Simulation summary

formula & symmetry & case & theory & average outward movement of the atoms coordinating the defect site [angstrom] & maximum displacement of a host atom from its unrelaxed position [angstrom] \\
\hline
MnNi$_3$F$_8$ & P2/m & neutral $\mathrm{Mn_{Ni}}$ center (site 1 of 2), calculated in a cell of 24 atoms & DFT (PBEsol) & 0.057 & 0.084 \\
MgZnO2 & P-4m2 & neutral Mg vacancy, 32-atom cell & DFT (LDA) & 0.192 & 0.199 \\
In$_4$P$_2$AsSb & Pm & neutral $\mathrm{Sb_{As}}$ center, calculated in a cell of 32 atoms & DFT (PBEsol) & 0.127 & 0.143 \\
Sb$_8$Se$_5$S$_7$ & Pm & neutral $\mathrm{V_{Se}}$ center (site 3 of 5), calculated in a cell of 40 atoms & r²SCAN+D3(BJ) & -0.216 & 0.781 \\
PbSnS$_2$ & P$\bar{1}$ & neutral $\mathrm{V_{Pb}}$ center, calculated in a cell of 32 atoms & DFT (PBEsol) & 0.104 & 0.172 \\
TaNbC$_2$ & R$\bar{3}$m & neutral $\mathrm{V_{Nb}}$ center, calculated in a cell of 32 atoms & DFT (PBE) & 0.037 & 0.070 \\
TlSbPBr & R3m & neutral Tl-on-Sb antisite, 28-atom cell & DFT (PBEsol) & 0.124 & 0.138 \\
TiTaNbC$_3$ & Pm & neutral $\mathrm{V_{C}}$ center (site 3 of 6), calculated in a cell of 24 atoms & DFT (PBEsol) & 0.065 & 0.081 \\
ZrTi$_2$GeO$_8$ & Pm & neutral $\mathrm{V_{O}}$ center (site 4 of 8), calculated in a cell of 24 atoms & DFT (r2SCAN) & 0.057 & 1.217 \\
Ti$_4$NbReIr$_2$ & R$\bar{3}$m & neutral $\mathrm{V_{Re}}$ center, calculated in a cell of 32 atoms & DFT (LDA) & -0.045 & 0.064 \\
ZrTi$_2$N$_3$ & P2/m & neutral $\mathrm{V_{N}}$ center (site 1 of 4), calculated in a cell of 24 atoms & DFT (PBEsol) & 0.061 & 0.110 \\
In2GaSb3 & P3m1 & neutral Ga vacancy, under +2% of biaxial strain in the (0001) plane ({111} on the underlying cubic axes), 24-atom cell & DFT (PBEsol) & -0.312 & 0.957 \\
YSc$_3$In$_2$N$_6$ & Pmm2 & neutral $\mathrm{V_{N}}$ center (site 5 of 6), calculated in a cell of 24 atoms & DFT (PBE) & 0.007 & 0.128 \\
MoSSe & P-6m2 & neutral Mo-on-Se antisite, 24-atom cell & rev-vdW-DF2 & -0.065 & 0.071 \\
ZrTi$_5$N$_6$ & C2/m & neutral $\mathrm{V_{N}}$ center (next to 6 Ti), calculated in a cell of 24 atoms & DFT (PBE) & 0.075 & 0.082 \\
In3Ga3As5Sb & P3m1 & neutral Ga vacancy (site 2 of 3), 36-atom cell & DFT (r2SCAN) & -0.511 & 2.163 \\